formula & symmetry & theory & result \\
\hline
monoclinic RbLiScF$_{5}$ & C2/c, monoclinic & r2SCAN & E$_{form}$ -3.69 eV/atom \\
orthorhombic BiSc$_{2}$IrO$_{8}$ & Cmmm, orthorhombic & HSE06 & theoretical minimum direct band gap 2.14 eV \\
orthorhombic Sr$_{4}$Ag$_{3}$In & Pmm2, orthorhombic & r2SCAN & density of electronic states at ε$_{F}$ 0.69 per eV per atom \\
trigonal CaLaPt$_{2}$Si$_{2}$ & P$\bar{3}$m1, trigonal & r2SCAN & modulus of rigidity (G) 33.3 GPa; Young's modulus (Y) 89.5 GPa; Poisson's ratio ν 0.35; mass density 7.97 g/cm^3; K 88.6 GPa; Ranganathan–Ostoja-Starzewski anisotropy index 0.43 \\
orthorhombic Fe$_{4}$Rh$_{3}$Ir & Pmmm, orthorhombic & r2SCAN & magnetic moment on the iridium atom 0.99 μ_B \\
tetragonal ScFe$_{2}$Ga$_{2}$C & P4/mmm, tetragonal & r2SCAN & modulus of rigidity (G) 72.5 GPa; Young's modulus (Y) 183 GPa; Poisson's ratio ν 0.26; mass density 6.40 g/cm^3; K 127 GPa; Ranganathan–Ostoja-Starzewski anisotropy index 0.33 \\
cubic NaCaTlPb & F$\bar{4}$3m, cubic & r2SCAN & Tl 6s orbital occupancy per atom 1.8; E$_{F}$-referenced center of mass of the occupied Tl 6s partial DOS -6.49 eV; Tl 6p orbital occupancy per atom 2.1; E$_{F}$-referenced center of mass of the occupied Tl 6p partial DOS -1.71 eV; Pb 6s orbital occupancy per atom 1.7; E$_{F}$-referenced center of mass of the occupied Pb 6s partial DOS -8.33 eV \\
tetragonal SrPd$_{4}$In$_{6}$ & I$\bar{4}$2m, tetragonal & r2SCAN & average volume of strontium atoms by Bader partitioning 19.6 Å^3; average volume of palladium atoms by Bader partitioning 21.6 Å^3; average volume of indium atoms by Bader partitioning 23.6 Å^3 \\